First-principles data

formula	symmetry	system	theory	remark	specific surface energy [J/m^2]
orthorhombic Mn₃B	Cmcm	(041) facet	DFT-r2SCAN	-	2.13
monoclinic CoBi₃	P2₁/c	(021) facet	r²SCAN+rVV10	-	0.37
cubic TaTc₂₄Ge₄	I4̄3m	(100) facet	DFT-r2SCAN	-	2.12
monoclinic SrLaAlO₄	C2/m	(100) facet	DFT-r2SCAN	-	0.84
LiAuAl2	Fm-3m	(331) surface	DFT-r2SCAN	perhaps lowered by a distortion	0.57
hexagonal ScZr₂SnN₂	P6₃/mmc	(202̄1) facet	DFT-r2SCAN	-	1.47
B2 LuRh	-	(110) facet	DFT-r2SCAN	-	1.63
BaLa12Mn3Al4S28	P3	(01-11) surface	DFT-r2SCAN	-	0.56
orthorhombic Pb₃Hf₂O₁₀	Pca2₁	(150) facet	DFT-r2SCAN	-	1.24
hexagonal BaZnSiO₄	P6₃	(101̄0) facet	DFT-r2SCAN	-	0.99
orthorhombic Ca₂SiS₄	Pnma	(011) facet	DFT-r2SCAN	-	0.63
tetragonal NaLi₄Mg₄Zn₅BeAl₅Te₂₀	I4̄	(310) facet	DFT-r2SCAN	may be polar	0.42
triclinic Nb₉Mo₂C₉	P1̄	(201̄) facet	DFT-r2SCAN	-	1.83
tetragonal MnFeCo₂	P4/mmm	(001) facet	DFT-r2SCAN	-	2.65
YZnAsS	R3m	(0001) surface	r²SCAN+rVV10	may be polar	1.03
tetragonal Cs₃MgCl₅	I4/mcm	(101) facet	r²SCAN+rVV10	may be polar	0.33